optB88-vdW//rev-vdW-DF2 run on MoF4 adsorbed on Mo/N-terminated β-Mo2N(001) (remark: the same calculation in rev-vdW-DF2 missed its lab check on binding energies) finished: harmonic-oscillator adsorption free energy at 10 Pa, 200 °C = -3.77 eV, harmonic-oscillator adsorption free energy at 10 Pa, 300 °C = -3.45 eV, harmonic-oscillator adsorption free energy at 10 Pa, 400 °C = -3.12 eV
rev-vdW-DF2 run on SiO adsorbed on the Al/Ni termination of NiAl(110) (remark: this method missed its lab check on binding energies) finished: harmonic-oscillator adsorption free energy at 10 Pa, 200 °C = -1.03 eV, harmonic-oscillator adsorption free energy at 10 Pa, 300 °C = -0.79 eV, harmonic-oscillator adsorption free energy at 10 Pa, 400 °C = -0.55 eV
r2SCAN+rVV10//rev-vdW-DF2 run on CO2 adsorbed on Si-terminated Mo3Si(110) (remark: the same calculation in rev-vdW-DF2 missed its lab check on binding energies) finished: harmonic-oscillator adsorption free energy at 10 Pa, 200 °C = 0.72 eV, harmonic-oscillator adsorption free energy at 10 Pa, 300 °C = 0.97 eV, harmonic-oscillator adsorption free energy at 10 Pa, 400 °C = 1.22 eV
optB88-vdW//rev-vdW-DF2 run on AlCpI2 adsorbed on Al-terminated γ-TiAl(110) (remark: the same calculation in rev-vdW-DF2 missed its lab check on binding energies; some starts fell apart, so it may be short-lived) finished: harmonic-oscillator adsorption free energy at 10 Pa, 200 °C = -0.59 eV, harmonic-oscillator adsorption free energy at 10 Pa, 300 °C = -0.32 eV, harmonic-oscillator adsorption free energy at 10 Pa, 400 °C = -0.04 eV
rev-vdW-DF2 run on MoCp(CO)2(NO) adsorbed on Mo(110) (remark: this method missed its lab check on binding energies; some starts fell apart, so it may be short-lived) finished: harmonic-oscillator adsorption free energy at 10 Pa, 200 °C = -4.55 eV, harmonic-oscillator adsorption free energy at 10 Pa, 300 °C = -4.21 eV, harmonic-oscillator adsorption free energy at 10 Pa, 400 °C = -3.87 eV
optB88-vdW//rev-vdW-DF2 run on MoOBr2 surface species on tetragonal MoSi2(110) with Mo and Si in the outermost layer (remark: the same calculation in rev-vdW-DF2 missed its lab check on binding energies) finished: harmonic-oscillator adsorption free energy at 10 Pa, 200 °C = -3.27 eV, harmonic-oscillator adsorption free energy at 10 Pa, 300 °C = -2.95 eV, harmonic-oscillator adsorption free energy at 10 Pa, 400 °C = -2.64 eV
RPBE//rev-vdW-DF2 run on CoI2(ads) on CoSi2(111) with Si termination (remark: the same calculation in rev-vdW-DF2 missed its lab check on binding energies) finished: harmonic-oscillator adsorption free energy at 10 Pa, 200 °C = -1.23 eV, harmonic-oscillator adsorption free energy at 10 Pa, 300 °C = -0.95 eV, harmonic-oscillator adsorption free energy at 10 Pa, 400 °C = -0.68 eV
r2SCAN+rVV10//rev-vdW-DF2 run on HI adsorbed on Ir(111) (remark: the same calculation in rev-vdW-DF2 missed its lab check on binding energies; some starts fell apart, so it may be short-lived) finished: harmonic-oscillator adsorption free energy at 10 Pa, 200 °C = 0.19 eV, harmonic-oscillator adsorption free energy at 10 Pa, 300 °C = 0.40 eV, harmonic-oscillator adsorption free energy at 10 Pa, 400 °C = 0.60 eV
rev-vdW-DF2 run on SiI3CH3 adsorbed on Si-terminated tetragonal WSi2(112) (remark: this method missed its lab check on binding energies) finished: harmonic-oscillator adsorption free energy at 10 Pa, 200 °C = 0.57 eV, harmonic-oscillator adsorption free energy at 10 Pa, 300 °C = 0.84 eV, harmonic-oscillator adsorption free energy at 10 Pa, 400 °C = 1.10 eV
optB88-vdW//rev-vdW-DF2 run on Rh(acac)3 adsorbed on Al/Rh-terminated RhAl(110), acac: acetylacetonate (remark: the same calculation in rev-vdW-DF2 missed its lab check on binding energies) finished: harmonic-oscillator adsorption free energy at 10 Pa, 200 °C = 0.38 eV, harmonic-oscillator adsorption free energy at 10 Pa, 300 °C = 0.73 eV, harmonic-oscillator adsorption free energy at 10 Pa, 400 °C = 1.07 eV
rev-vdW-DF2 run on CH3Cl adsorbed on Si-terminated PtSi(011) (axes b < a < c) (remark: this method missed its lab check on binding energies) finished: harmonic-oscillator adsorption free energy at 10 Pa, 200 °C = 0.71 eV, harmonic-oscillator adsorption free energy at 10 Pa, 300 °C = 0.91 eV, harmonic-oscillator adsorption free energy at 10 Pa, 400 °C = 1.11 eV
rev-vdW-DF2 run on atomic Br adsorbed on Si-terminated C54-TiSi2(111) (remark: this method missed its lab check on binding energies) finished: harmonic-oscillator adsorption free energy at 10 Pa, 200 °C = -1.90 eV, harmonic-oscillator adsorption free energy at 10 Pa, 300 °C = -1.69 eV, harmonic-oscillator adsorption free energy at 10 Pa, 400 °C = -1.50 eV
r2SCAN+rVV10//rev-vdW-DF2 run on AlH2Cl adsorbed on the Al/Ir termination of IrAl(110) (remark: the same calculation in rev-vdW-DF2 missed its lab check on binding energies; a bond is so stretched that an adsorbate may be little more than its pieces) finished: harmonic-oscillator adsorption free energy at 10 Pa, 200 °C = -2.96 eV, harmonic-oscillator adsorption free energy at 10 Pa, 300 °C = -2.71 eV, harmonic-oscillator adsorption free energy at 10 Pa, 400 °C = -2.47 eV
RPBE//rev-vdW-DF2 run on CH3NCH2 adsorbed on Si-terminated HfSi(210) (axes b < c < a) (remark: the same calculation in rev-vdW-DF2 missed its lab check on binding energies) finished: harmonic-oscillator adsorption free energy at 10 Pa, 200 °C = 0.72 eV, harmonic-oscillator adsorption free energy at 10 Pa, 300 °C = 1.00 eV, harmonic-oscillator adsorption free energy at 10 Pa, 400 °C = 1.27 eV
RPBE//rev-vdW-DF2 run on HCN adsorbed on Si-terminated IrSi(011) (axes b < a < c) (remark: the same calculation in rev-vdW-DF2 missed its lab check on binding energies) finished: harmonic-oscillator adsorption free energy at 10 Pa, 200 °C = 0.58 eV, harmonic-oscillator adsorption free energy at 10 Pa, 300 °C = 0.84 eV, harmonic-oscillator adsorption free energy at 10 Pa, 400 °C = 1.09 eV
optB88-vdW//rev-vdW-DF2 run on SiClI3(ads) on NiSi2(111) with Si termination (remark: the same calculation in rev-vdW-DF2 missed its lab check on binding energies) finished: harmonic-oscillator adsorption free energy at 10 Pa, 200 °C = 0.51 eV, harmonic-oscillator adsorption free energy at 10 Pa, 300 °C = 0.78 eV, harmonic-oscillator adsorption free energy at 10 Pa, 400 °C = 1.05 eV
r2SCAN+rVV10//rev-vdW-DF2 run on Ru(PhEt)(chd) adsorbed on Ru(10-11), PhEt: ethylbenzene, chd: 1,3-cyclohexadiene (remark: the same calculation in rev-vdW-DF2 missed its lab check on binding energies) finished: harmonic-oscillator adsorption free energy at 10 Pa, 200 °C = -1.19 eV, harmonic-oscillator adsorption free energy at 10 Pa, 300 °C = -0.90 eV, harmonic-oscillator adsorption free energy at 10 Pa, 400 °C = -0.61 eV
optB88-vdW//rev-vdW-DF2 run on AlH(CH3)Cl adsorbed on the Al/Co termination of CoAl(110) (remark: the same calculation in rev-vdW-DF2 missed its lab check on binding energies; some starts fell apart, so it may be short-lived) finished: harmonic-oscillator adsorption free energy at 10 Pa, 200 °C = -1.34 eV, harmonic-oscillator adsorption free energy at 10 Pa, 300 °C = -1.07 eV, harmonic-oscillator adsorption free energy at 10 Pa, 400 °C = -0.82 eV
optB88-vdW//rev-vdW-DF2 run on SiHCl3 on the (110) surface of tungsten (remark: the same calculation in rev-vdW-DF2 missed its lab check on binding energies; some starts fell apart, so it may be short-lived) finished: harmonic-oscillator adsorption free energy at 10 Pa, 200 °C = 0.62 eV, harmonic-oscillator adsorption free energy at 10 Pa, 300 °C = 0.86 eV, harmonic-oscillator adsorption free energy at 10 Pa, 400 °C = 1.10 eV
r2SCAN+rVV10//rev-vdW-DF2 run on Ru(EtCp)2 adsorbed on Ru/Si-terminated CsCl-type RuSi(110) (remark: the same calculation in rev-vdW-DF2 missed its lab check on binding energies) finished: harmonic-oscillator adsorption free energy at 10 Pa, 200 °C = 0.28 eV, harmonic-oscillator adsorption free energy at 10 Pa, 300 °C = 0.55 eV, harmonic-oscillator adsorption free energy at 10 Pa, 400 °C = 0.82 eV
rev-vdW-DF2 run on HF on the (111) surface of platinum (remark: this method missed its lab check on binding energies) finished: harmonic-oscillator adsorption free energy at 10 Pa, 200 °C = 0.67 eV, harmonic-oscillator adsorption free energy at 10 Pa, 300 °C = 0.84 eV, harmonic-oscillator adsorption free energy at 10 Pa, 400 °C = 1.00 eV
r2SCAN+rVV10//rev-vdW-DF2 run on N2 on the (111) surface of nickel (remark: the same calculation in rev-vdW-DF2 missed its lab check on binding energies) finished: harmonic-oscillator adsorption free energy at 10 Pa, 200 °C = 0.50 eV, harmonic-oscillator adsorption free energy at 10 Pa, 300 °C = 0.71 eV, harmonic-oscillator adsorption free energy at 10 Pa, 400 °C = 0.92 eV
r2SCAN+rVV10//rev-vdW-DF2 run on AlHCl2 on the (111) surface of rhodium (remark: the same calculation in rev-vdW-DF2 missed its lab check on binding energies; the slab's lower magnetic state isn't used) finished: harmonic-oscillator adsorption free energy at 10 Pa, 200 °C = -2.07 eV, harmonic-oscillator adsorption free energy at 10 Pa, 300 °C = -1.82 eV, harmonic-oscillator adsorption free energy at 10 Pa, 400 °C = -1.57 eV
rev-vdW-DF2 run on HCN–NiSi(010) adsorption system (nickel/silicon surface termination, Miller indices in the b < a < c setting) (remark: this method missed its lab check on binding energies) finished: harmonic-oscillator adsorption free energy at 10 Pa, 200 °C = -0.52 eV, harmonic-oscillator adsorption free energy at 10 Pa, 300 °C = -0.27 eV, harmonic-oscillator adsorption free energy at 10 Pa, 400 °C = -0.02 eV
optB88-vdW//rev-vdW-DF2 run on cyclo-CH(SiCl3)CHCHCHCH adsorption structure on CoSi(100) with Co/Si surface termination (remark: the same calculation in rev-vdW-DF2 missed its lab check on binding energies) finished: harmonic-oscillator adsorption free energy at 10 Pa, 200 °C = -0.14 eV, harmonic-oscillator adsorption free energy at 10 Pa, 300 °C = 0.16 eV, harmonic-oscillator adsorption free energy at 10 Pa, 400 °C = 0.45 eV
r2SCAN+rVV10//rev-vdW-DF2 run on AlCl on the (111) surface of copper (remark: the same calculation in rev-vdW-DF2 missed its lab check on binding energies) finished: harmonic-oscillator adsorption free energy at 10 Pa, 200 °C = -1.49 eV, harmonic-oscillator adsorption free energy at 10 Pa, 300 °C = -1.26 eV, harmonic-oscillator adsorption free energy at 10 Pa, 400 °C = -1.03 eV
optB88-vdW//rev-vdW-DF2 run on CH4 adsorbed on Si-terminated ZrSi2(021) (axes c < a < b) (remark: the same calculation in rev-vdW-DF2 missed its lab check on binding energies) finished: harmonic-oscillator adsorption free energy at 10 Pa, 200 °C = 0.62 eV, harmonic-oscillator adsorption free energy at 10 Pa, 300 °C = 0.77 eV, harmonic-oscillator adsorption free energy at 10 Pa, 400 °C = 0.91 eV